First-principles data

According to transition-state theory on ωB97M-V//r2SCAN+rVV10, triisobutylaluminium adsorbed on a full inhibitor layer of (dimethylamino)trimethylsilane (bound by SiMe3(NMe2) + H* → SiC3H9* + C2H7N; 2.8 per nm²) on amorphous SiO2 with 4.1 OH per nm² (1.45 nm² cell, gas at 10 Pa) (remark: not checked against measurements; one patch of a glass that a learned potential made; the slab has a lower form; with estimated vibrations) has a log10 θ<sub>mol</sub>,eq (fractional, non-reactive) at 250 °C of -8.4. At the transition-state theory on r2SCAN+rVV10 level, tricarbonyl(2,3-dimethylbutadiene)ruthenium adsorbed on bare amorphous HfO<sub>2</sub> surface (1.19 nm² cell, gas at 10 Pa) (remark: one patch of a glass that a learned potential made) shows a log10 θ<sub>mol</sub>,eq (fractional, non-reactive) at 250 °C of -2.5.